Calculated properties

compound, space group, system, functional, "shortest Cu–Ga separation, defect charge +1 [Å]"
tetragonal AlGaSb2, "P-4m2, no. 115", "interstitial copper (Cu_i), chemically ordered alloy", HSE, 2.59